First-principles data

zinc-blende AlAs (F-43m), RTA, 300 K / HSE06 (partly with r2SCAN force constants) + Boltzmann transport (3- and 4-phonon and isotope scattering) / phonon mean free path Λ corresponding to a normalized cumulative thermal conductivity of 10%: 77 nm / phonon mean free path Λ corresponding to a normalized cumulative thermal conductivity of 50%: 370 nm / phonon mean free path Λ corresponding to a normalized cumulative thermal conductivity of 90%: 1900 nm
baddeleyite-type HfO2, RTA, 300 K / r2SCAN + Boltzmann transport (3- and 4-phonon and isotope scattering) (remark: the host's anharmonic force constants fit less well than usual) / phonon mean free path Λ corresponding to a normalized cumulative thermal conductivity of 10%: 3.2 nm / phonon mean free path Λ corresponding to a normalized cumulative thermal conductivity of 50%: 40 nm / phonon mean free path Λ corresponding to a normalized cumulative thermal conductivity of 90%: 340 nm
monoclinic ZrO2, RTA, 300 K / HSE06 (partly with r2SCAN force constants) + Boltzmann transport (3- and 4-phonon and isotope scattering) (remark: the host's anharmonic force constants fit less well than usual) / phonon mean free path Λ corresponding to a normalized cumulative thermal conductivity of 10%: 2.7 nm / phonon mean free path Λ corresponding to a normalized cumulative thermal conductivity of 50%: 30 nm / phonon mean free path Λ corresponding to a normalized cumulative thermal conductivity of 90%: 290 nm
bixbyite In2O3 (Ia-3), 300 K, relaxation-time approximation / PBEsol (partly with r2SCAN force constants) + Boltzmann transport (3- and 4-phonon and isotope scattering) / phonon mean free path Λ corresponding to a normalized cumulative thermal conductivity of 10%: 7.9 nm / phonon mean free path Λ corresponding to a normalized cumulative thermal conductivity of 50%: 130 nm / phonon mean free path Λ corresponding to a normalized cumulative thermal conductivity of 90%: 600 nm